Formula, Space group, System, Functional, Result
MgCd3Zn2Se6, P3m1, +0.8% biaxial strain in the (11-20) plane, r2SCAN meta-GGA, energy difference ΔE with respect to the unstrained lattice 0.903 meV per atom; mean in-plane stress σ∥ (positive = tensile) 0.686 GPa
YCO3F, P-62m, -, r2SCAN meta-GGA, conduction-band effective mass 1.70 m_e